{"formula": "α-Bi2Te3", "xc": "HSE06 + SOC", "undoped a-axis Seebeck coefficient at 300 K [μV K⁻¹]": 4, "undoped a-axis Seebeck coefficient at 900 K [μV K⁻¹]": -15}
{"formula": "rhombohedral La7TcCl12", "sg": "R-3, #148", "xc": "r²SCAN+rVV10", "average electron effective mass [m₀]": 2.50}
{"formula": "tetragonal LaCeAg2Sb4", "sg": "P4mm, #99", "xc": "r²SCAN+rVV10", "Fermi-level DOS projected onto Sb 5p orbitals (per eV per Sb atom)": 0.24}
{"formula": "ScCoAs", "sg": "P-62m", "xc": "r²SCAN + SOC", "magnetic anisotropy constant K [MJ/m³]": -0.23, "magnetocrystalline energy [meV per magnetic atom]": -0.065}
{"formula": "monoclinic VNi6Ir2", "sg": "C2/m, #12", "xc": "r²SCAN + SOC", "Ir orbital moment for magnetization along [201] [μB]": 0.057, "vanadium orbital moment m_orb for the [0.03 0 1] spin direction [μB]": 0.003, "iridium orbital moment m_orb for the [0.03 0 1] spin direction [μB]": 0.069}
{"formula": "Co3Ga", "sg": "Pmmn", "xc": "r²SCAN + SOC", "magnetic anisotropy constant K [MJ/m³]": 0.27, "magnetocrystalline energy [meV per magnetic atom]": 0.026, "magnetic anisotropy field HK [T]": 0.56, "magnetic hardness parameter": 0.47, "upper bound on (BH)_max [kJ/m³]": 302}
{"formula": "orthorhombic Si2(CN2)N2", "sg": "Aea2, #41", "case": "Co substitutional on C", "xc": "r²SCAN with HSE06 band edges", "zero-phonon energy for hole capture at a centre of charge -1 [eV]": 3.11, "lattice reorganization energy λ (h⁺ capture, initial q = -1) [eV]": 1.06, "average phonon energy for hole capture in charge state -1 [meV]": 55, "peak emission energy Eem for hole capture at charge -1 (if radiative) [eV]": 2.05, "emission bandwidth at 300 K for hole capture by a center of charge -1 [eV]": 0.64}
{"formula": "tetragonal V2MnIr2CuAl2", "sg": "P-4m2, #115", "xc": "r²SCAN + SOC", "orbital magnetic moment of manganese with spins along c [μB]": 0.030, "orbital contribution to the Mn magnetic moment with spins oriented along the a axis [μB]": 0.022}
{"formula": "orthorhombic GeS2", "sg": "Fdd2, #43", "xc": "r²SCAN+rVV10", "rms vibrational amplitude of Ge in the a direction at 298 K [angstrom]": 0.109, "u_rms(Ge) along b at 298 K [angstrom]": 0.105, "rms displacement of Ge along c at 298 K [angstrom]": 0.139, "rms vibrational amplitude of S in the a direction at 298 K [angstrom]": 0.138, "u_rms(S) along b at 298 K [angstrom]": 0.140, "rms displacement of S along c at 298 K [angstrom]": 0.174}
{"formula": "monoclinic ordered ZnSnSb0.5As1.5", "sg": "C2, #5", "xc": "r²SCAN+rVV10", "one-dimensional rms displacement of Zn atoms at 0 K [angstrom]": 0.049, "one-dimensional rms displacement of Sn atoms at 0 K [angstrom]": 0.039, "one-dimensional rms displacement of Sb atoms at 0 K [angstrom]": 0.039, "one-dimensional rms displacement of As atoms at 0 K [angstrom]": 0.042}
{"formula": "triclinic RbLiCuBr4", "sg": "P-1, #2", "xc": "r²SCAN+rVV10", "calculated bandgap energy [eV]": 0.67}
{"formula": "La2MgGeO6", "sg": "R-3", "xc": "GW (G0W0@r²SCAN)", "calculated bandgap energy [eV]": 6.60}
{"formula": "orthorhombic Y3RhN", "sg": "Cmcm, #63", "xc": "r²SCAN", "total magnetic moment per atom [μB per atom]": 0.00}
{"formula": "orthorhombic Rb2AuAs", "sg": "Cmcm, #63", "case": "197Au Mössbauer spectrum", "xc": "r²SCAN+rVV10", "gold quadrupole splitting Δ [mm/s]": -5.51, "gold electric field gradient (Vzz) [×10²¹ V/m²]": -51.9, "gold electric field gradient (EFG) asymmetry parameter": 0.05}
{"formula": "tetragonal FeRh2", "sg": "I41/amd, #141", "xc": "r²SCAN + SOC", "orbital magnetic moment of iron with spins along c [μB]": 0.062, "orbital contribution to the Fe magnetic moment with spins oriented along the a axis [μB]": 0.063}
{"formula": "Sc4Ni2PtAu", "sg": "R-3m", "xc": "r²SCAN", "platinum electric field gradient (Vzz) [×10²¹ V/m²]": 1.08, "platinum electric field gradient (EFG) asymmetry parameter": 0.00}
{"formula": "FrAuS2", "sg": "Cmcm", "xc": "r²SCAN+rVV10", "gold electric field gradient (Vzz) [×10²¹ V/m²]": 23.0, "gold electric field gradient (EFG) asymmetry parameter": 0.51, "magnitude of the Au quadrupole coupling constant [MHz]": 304, "frequency of the uppermost Au NQR line [MHz]": 158}
{"formula": "monoclinic Na3Mn2TiS6", "sg": "C2/m, #12", "xc": "HSE06", "calculated bandgap energy [eV]": 0.10}
{"formula": "orthorhombic CuAuZn3", "sg": "Cmcm, #63", "xc": "r²SCAN", "magnitude of the Au quadrupole coupling constant [MHz]": 46.3, "frequency of the uppermost Au NQR line [MHz]": 23.1}
{"formula": "tetragonal PdO", "sg": "P42/mmc, #131", "xc": "HSE06 + SOC", "intrinsic Seebeck coefficient at 600 K with DOS scattering [μV K⁻¹]": 237, "intrinsic Seebeck coefficient at 900 K with DOS scattering [μV K⁻¹]": 51}
{"formula": "orthorhombic La3Mg2Pt2AuIn", "sg": "Amm2, #38", "xc": "r²SCAN", "gold electric field gradient (Vzz) [×10²¹ V/m²]": -5.87, "gold electric field gradient (EFG) asymmetry parameter": 0.37, "magnitude of the Au quadrupole coupling constant [MHz]": 77.7, "frequency of the uppermost Au NQR line [MHz]": 39.7}
{"formula": "P6/mmm BaAg5(0001)/R-3m B(10-11)", "xc": "r²SCAN+rVV10", "remark": "this method failed a lab check: work of separation", "work of separation per unit area [J/m2]": 2.08}
{"formula": "trigonal BaBPO5", "sg": "P3221, #154", "case": "Ge substitutional on B", "xc": "r²SCAN with HSE06 band edges", "remark": "further charges may be stable", "classical barrier for nonradiative hole capture in charge state 0 [eV]": 0.19, "peak emission energy Eem for hole capture at charge 0 (if radiative) [eV]": 1.39}
{"formula": "tetragonal CeMn2UO8", "sg": "I-4, #82", "xc": "r²SCAN + SOC", "magnetic anisotropy constant K [MJ/m³]": 1.35, "magnetocrystalline energy [meV per magnetic atom]": 0.62, "magnetic anisotropy field HK [T]": 5.3, "magnetic hardness parameter": 2.05, "upper bound on (BH)_max [kJ/m³]": 81}